Computed values

## pristine (0001) facet of α-phase Al2O3, N atom (in C4H12NSi; bonded to 2 C and Si, and to Al of the surface) of reacted SiMe2(NMe2)2 (split into C4H12NSi (on Al and O) and C2H6N (on Al)), at a coverage of 0.73/nm²
r2SCAN on r2SCAN+rVV10 geometries results
remark: other products may be lower
ground-state Bader charge of N: -1.58 e
Bader charge on core-ionised N, counting the hole's positive charge: -1.37 e
adsorbate Bader electron gain in the core-hole state (overstates charge transfer): 0.14

## quartz (silica) (P3_221), S_O–v_O, net magnetization 1 μB (q = +1), 0 μB (q = 0), metastable geometry for q = +1
r²SCAN results
remark: one charge is never the lowest (negative U); such values missed their lab check
emission bandwidth at 0 K for electron capture by a center of charge +1: 0.62 eV

## HfO2 in the tetragonal P42/nmc structure with Ba replacing 3.12% of the cations, charge-balanced by vacancies on 1.56% of the O sites, Hf31BaO63 SQS supercell, one configuration, matched to the polar phase's (111) plane at -1% biaxial strain, own lowest-energy orientation
r²SCAN results
remark: the same calculation in r2SCAN+rVV10 missed its lab check; the tetragonal cell is distorted, and is tetragonal only on average
mean static relative permittivity at constant strain: 30.9
static ε^S33 in the film frame, fourfold axis at ~55° to the film normal: 35.7
minimum principal value of the static relative permittivity tensor at fixed strain: 25.1
intermediate principal static dielectric constant at constant strain: 30.9
largest eigenvalue of the static dielectric tensor at fixed strain: 36.7

## RhF4(ads) on Rh(111)
rev-vdW-DF2 results
remark: this method missed its lab check on binding energies
ΔG of adsorption at 200 °C and a pressure of 10 Pa, harmonic adsorbate model: -2.59 eV
ΔG of adsorption at 300 °C and a pressure of 10 Pa, harmonic adsorbate model: -2.32 eV
ΔG of adsorption at 400 °C and a pressure of 10 Pa, harmonic adsorbate model: -2.05 eV

## AlF2I* -> AlF2* + I* on γ-TiAl(110) with Al termination
harmonic transition-state theory on RPBE//rev-vdW-DF2 results
base-10 logarithm of the forward reaction rate constant in s⁻¹ at 200 °C: 10.4
base-10 logarithm of the forward reaction rate constant in s⁻¹ at 300 °C: 10.8
base-10 logarithm of the forward reaction rate constant in s⁻¹ at 400 °C: 11.1
lg(k_rev/s⁻¹) at 300 °C, site-normalised, unit coverages: 11.9
common logarithm of the reaction probability per molecule striking the surface from the gas at 300 °C: 0.0

## N-terminated rock-salt TaN(111)/fcc Al(111) interface, lower crystal first, 13:16 ratio of surface cells, max. strain 0.4%, 14° between close-packed directions of adjacent crystals
r²SCAN results
remark: this method missed its lab check; an idealized interface
work of adhesion between TaN (bottom) and Al (top): 1.45 J/m2

## interstitial H in amorphous In-Ga-Zn-O with an In:Ga:Zn atomic ratio of 1:3:6, number of atoms: 154, sample index: 3
HISS results
remark: a learned potential made the glass; not checked against measurements
energy below the CB edge at which the formation energies of the most stable +1 site and the most stable -1 site cross (hydride only for charge -1): -0.21 eV
Ec − E(+1/-1), lowest-energy site for each charge state: -0.21 eV

## Si-terminated ZrSi2(021) surface with an adsorbed layer of atomic hydrogen (lattice constants c < a < b), surface cell area 0.92 nm²
rev-vdW-DF2 results
φ (coverage 1.1 nm⁻²): 4.86 eV
mean Bader partial charge summed over each adsorbate, at 1.1 adsorbates per square nanometer: -0.64 e
φ (coverage 4.4 nm⁻²): 4.59 eV
mean Bader partial charge summed over each adsorbate, at 4.4 adsorbates per square nanometer: -0.64 e
φ (coverage 6.6 nm⁻²): 4.56 eV
mean Bader partial charge summed over each adsorbate, at 6.6 adsorbates per square nanometer: -0.63 e

## gaseous La(SH)3⁺, doublet, cation of: tris(sulfanyl)lanthanum
ωB97X-D3(BJ) results
length of the shortest bond between central La and ligand S: 2.589 Å
maximum centre-to-ligand La–S distance: 2.736 Å
smallest S–La–S valence angle: 61 degrees
largest sulfur–lanthanum–sulfur bond angle: 103 degrees

## ordered Hf0.5Zr0.5O2 (Pc), W_Hf, net spin moment: 0 μB for charge +2, 1 μB for charge +1
HSE results
remark: the host also self-traps holes; such values missed their lab check
spectral width of the emission at T = 0 K (h⁺ capture, initial q = +1): 0.52 eV

## V_O + N near the interface of a-SiO2 on a-InGaZnO4 (model 2), 0.5 Å deep in a-InGaZnO4, measured from interface 2
TASK results
remark: one site in one model; one charge is only metastable; the glass itself may hold the carrier; includes a wider rearrangement of the stack; the same calculation in HSE06 missed its lab check
thermodynamic transition level ε(+3/+2) relative to the valence band maximum of amorphous InGaZnO4: -0.44 eV

## reaction SiH2N(C(CH3)(NCH(CH3)2))(CH(CH3)2)* → iPr-amd* + SiH2* on Ni/Si-terminated NiSi(010) (axes b < a < c), iPr-amd: N,N'-diisopropylacetamidinate
rev-vdW-DF2 results
remark: this method missed its lab check
Ea from the adsorbed reactant: 0.76 eV